Simulation summary

At the DFT-PBE level, Cu2GeSiSr2 (#25) (+1% biaxial strain in the (001) plane) shows an average DOS within approximately ±0.2 eV of the Fermi level of 0.543 states/eV per atom.
At the DFT-PBE level, Mo2N4NbZr (#10) (+0.75% biaxial strain in the (001) plane) shows an average DOS within approximately ±0.2 eV of the Fermi level of 0.332 states/eV per atom.
According to DFT (LDA), TaNb2N3 (P-6m2) (+2.25% biaxial strain in the (0001) plane, other dimensions held) has an average DOS within approximately ±0.2 eV of the Fermi level of 0.112 states/eV per atom, a strain energy E_s of 27.53 meV atom⁻¹ and an avg. in-plane stress (+ = tension) of 17.80 GPa.
According to DFT-r2SCAN, CMoNTi (#156) has an average DOS within approximately ±0.2 eV of the Fermi level of 0.342 states/eV per atom.
According to DFT-PBE, CoNiSi2 (P21) has an average DOS within approximately ±0.2 eV of the Fermi level of 0.408 states/eV per atom.
At the DFT-PBE level, GaPb3 (P63/mmc) shows an average DOS within approximately ±0.2 eV of the Fermi level of 0.562 states/eV per atom.
According to r2SCAN+D4, AuAg2Bi2 (Cmce) (+2.4% biaxial strain in the (100) plane) (remark: doubtful) has an average DOS within approximately ±0.2 eV of the Fermi level of 0.405 states/eV per atom.
According to DFT (LDA), N5Ta3W2 (#38) has an average DOS within approximately ±0.2 eV of the Fermi level of 0.344 states/eV per atom.
According to DFT-PBE, BiLuPY (#160) has an average DOS within approximately ±0.2 eV of the Fermi level of 0.269 states/eV per atom and a mean Fermi velocity ⟨v_F⟩ of 5.802 10⁵ m/s.
At the DFT-PBE level, AgAu2Bi (#187) (on the lattice of Au2AgSn) shows an average DOS within approximately ±0.2 eV of the Fermi level of 0.395 states/eV per atom and a mean Fermi velocity ⟨v_F⟩ of 8.852 10⁵ m/s.
According to DFT-PBEsol, Ag4BaLa (#216) has an average DOS within approximately ±0.2 eV of the Fermi level of 0.837 states/eV per atom.
According to DFT-PBE, NNb (#225) (remark: doubtful) has an average DOS within approximately ±0.2 eV of the Fermi level of 0.458 states/eV per atom.